Calculated properties

Calculations on the point defect Va_O^0 (next to 1 Mg and 3 Zn) in ordered Mg0.25Zn0.75O (space group Pmm2) (-1% biaxial (001) strain, 32-atom supercell, elemental reference states) with MACE-MPA-0+D3(BJ) (machine-learned potential) yield a formation enthalpy of 4.7 eV.
With PET-MAD-S 1.6 (machine-learned potential), we obtain for the point defect Va_Se^0 in Hg1 Mg1 Se1 Te1 (space group R3m) (28-atom host supercell, chemical potentials taken from the elemental phases) a formation enthalpy of 2.6 eV.
With LAK, we obtain for the point defect W_Ir^0 in tungsten ruthenium iridium oxide WRuIr2O8 (space group Cmmm) (24-atom host supercell, chemical potentials taken from the elemental phases) (remark: doubtful: it includes the strain energy of another functional's geometry) a formation enthalpy of -3.0 eV.
With PET-OMat-S (machine-learned potential), we obtain for the point defect Se_Mo^0 (site 1 of 3) in ordered W0.25Mo0.75Se2 (space group Pmm2) (24-atom host supercell, chemical potentials taken from the elemental phases) (remark: doubtful: it includes the strain energy of another functional's geometry) a formation enthalpy of 4.7 eV.
Calculations on the point defect Va_O^0 (site 4 of 6) in magnesium cadmium zinc oxide Mg2CdZn3O6 (space group P3m1) (36-atom host supercell, chemical potentials taken from the elemental phases) with DFT-LDA (remark: doubtful: it includes the strain energy of another functional's geometry) yield a formation enthalpy of 4.6 eV.
Calculations on the point defect Va_S^0 (site 2 of 4) in ordered In0.25Ga0.75S (space group P3m1) (32-atom host supercell, chemical potentials taken from the elemental phases) with r²SCAN+D3(BJ) yield a formation enthalpy of 3.6 eV.
With DFT (PBEsol), we obtain for the point defect Va_Al^0 (3-fold site) in Al2 C1 S1 (space group R3m) (biaxial ε∥ = -2%, (0001) plane in the ordered lattice's basis, cell size 28 atoms, μi at pure-element values) (remark: doubtful: it includes the strain energy of another functional's geometry) a formation enthalpy of 6.1 eV.
Calculations on the point defect Va_Si^0 (site 3 of 4) in ordered Hf0.25Ti0.75Si (space group Pm) (32-atom host supercell, chemical potentials taken from the elemental phases) with PET-OMat-S (machine-learned potential) yield a formation enthalpy of 2.5 eV.
With MACE-MPA-0 (machine-learned potential), we obtain for the point defect Va_In^0 (site 1 of 2) in indium aluminum phosphide In2AlP3 (space group P3m1) (24-atom host supercell, chemical potentials taken from the elemental phases) a formation enthalpy of 3.0 eV.
Calculations on a neutral Hf vacancy in Ti2HfCN2 (space group P-3m1) (24-atom cell, from the pure elements) with DFT (PBEsol) yield a formation enthalpy of 3.8 eV.
Calculations on the point defect Va_Al^0 (site 3 of 5) in Ni-Cu-Al compound NiCuAl5 (space group R3m) (28-atom host supercell, chemical potentials taken from the elemental phases) with DFT (PBE) (remark: doubtful: it includes the strain energy of another functional's geometry) yield a formation enthalpy of 0.7 eV.
With DFT (PBEsol), we obtain for the point defect Va_Te^0 (next to 3 Bi and 3 Ge) in a sheet of Bi1 Ge1 Sb1 Te4 (28-atom host supercell, chemical potentials taken from the elemental phases) (remark: doubtful: it includes the strain energy of another functional's geometry) a formation enthalpy of 2.1 eV.
With DFT (PBEsol), we obtain for the point defect B_C^0 in B4 C4 Ca1 Ti1 (space group P4/m) (40-atom host supercell, chemical potentials taken from the elemental phases) a formation enthalpy of 1.1 eV.
Calculations on the point defect Va_P^0 in calcium gallium phosphide CaGa2P2 (space group P63/mmc) (30-atom host supercell, chemical potentials taken from the elemental phases) with MS2 (remark: doubtful: it includes the strain energy of another functional's geometry) yield a formation enthalpy of 3.2 eV.
With DFT (PBEsol), we obtain for the point defect Va_Li^0 (6-fold site) in lithium silver fluoride Li4AgF5 (space group C2/m) (30-atom host supercell, chemical potentials taken from the elemental phases) a formation enthalpy of 4.9 eV.
With PET-OMat-S (machine-learned potential), we obtain for the point defect N_i^0 in hafnium zirconium copper silicide HfZrCu2Si4 (space group P4mm) (32-atom host supercell, chemical potentials taken from the elemental phases) a formation enthalpy of 0.2 eV.